Computed values

* pseudomorphic Si₀.₅Ge₀.₅(001)-2×1 on the Si lattice (−2.0% strain), with co-adsorbed H on sites surrounding the reaction site, reaction SiH2Cl2(g) → SiH2Cl* + Cl* (dissociative adsorption) at the two atoms of one dimer (bare Ge and bare Ge), surface supercell of 2.36 nm²: HSE06-D3(BJ)//r²SCAN+rVV10 (remark: not checked against measurements; one random arrangement of the alloy) E_ads of the unreacted molecule (negative = bound) -0.59 eV, reaction energy relative to the separated reactants -1.76 eV
* α-cristobalite SiO2(101) with 4.9 single silanols per nm², reaction O-Hf(NEt2)3* + H2S → O-Hf(NEt2)2(SH)* + HNEt2 (co-reactant's ligand exchange; following O-H* + Hf(NEt2)4 → O-Hf(NEt2)3* + HNEt2; the grafted Hf is bonded to one O and one OH of the surface), 1.63 nm² cell: HSE06-D3(BJ)//r²SCAN+rVV10 (remark: not checked against measurements) E_ads of the unreacted molecule (negative = bound) -0.52 eV, reaction energy from separated reactants to separated products -0.25 eV, reaction energy for the lowest-energy site found, between separated reactants and separated products -0.56 eV, reaction energy from separated reactants to adsorbed products, before desorption -0.74 eV, energy cost of desorbing the gaseous product from the surface 0.49 eV
* clean Si(111)-2×2 with adatoms, reaction BCl3(g) → BCl2* + Cl* (dissociative adsorption; BCl2 goes to the Si rest atom and Cl to the Si adatom) at an adatom and the nearest rest atom (bare Si and bare Si), 1.54 nm² cell: RPBE//r²SCAN+rVV10 (remark: not checked against measurements) binding energy of the reactant to the surface (negative if bound) -0.44 eV, reaction energy relative to the separated reactants -1.32 eV
* Ge(110) with H termination away from the reaction site, reaction B2H6(g) → BH3* + BH3(g) (dissociative adsorption) at two bonded surface atoms (bare Ge and bare Ge), surface supercell of 1.36 nm²: RPBE//r²SCAN+rVV10 (remark: not checked against measurements) E_ads of the unreacted molecule (negative = bound) 0.19 eV, reaction energy from separated reactants to separated products 1.25 eV, reaction energy for the lowest-energy site found, between separated reactants and separated products 1.40 eV
* otherwise H-passivated 4H-SiC(0001̄) surface with bilayer-high steps, reaction NH3(g) → NH2* + H* (dissociative adsorption; NH2 goes to the Si atom and H to the C atom) at an atom of a step's edge and the lower terrace's nearest (bare Si and bare C), surface supercell of 2.62 nm²: RPBE//r²SCAN+rVV10 (remark: not checked against measurements) E_ads of the unreacted molecule (negative = bound) -0.03 eV, reaction energy relative to the separated reactants -3.23 eV
* β-Si₃N₄(0001) with 6.0 × 10^14 cm⁻² NH₂ and 6.0 × 10^14 cm⁻² NH, etch step (*N)2(*NH)Si(NH2) + H2O(g) → (*N)2(*NH)Si(OH) + NH3(g) (H2O replacing NH2), cell area 1.50 nm²: r²SCAN+rVV10 (remark: not checked against measurements) adsorption energy E_ads prior to reaction, with negative values for exothermic adsorption -0.45 eV, reaction energy from the separated reactants to the separated products -0.74 eV, reaction energy from the separated reactants to the adsorbed products, before desorption -1.01 eV, desorption energy of the gaseous reaction product 0.27 eV
* hydroxylated monoclinic HfO2(-111), with 2.3 terminal OH and 2.3 bridging OH per nm², reaction O-H* + GaEt3 → O-GaEt2* + C2H6 (first ligand exchange), 1.31 nm² cell: ωB97M-V//r²SCAN+rVV10 (remark: not checked against measurements) E_ads of the unreacted molecule (negative = bound) -1.63 eV, reaction energy for the lowest-energy site found, between separated reactants and separated products -2.51 eV